{"compound": "InCu3", "space_group": "#59", "method": "r2SCAN meta-GGA", "interband ε2 (3 eV)": 15, "interband ε2 (5 eV)": 5.7}
{"compound": "BiInSr2As", "space_group": "#11", "method": "r2SCAN+rVV10", "computed band gap [eV]": 0.00}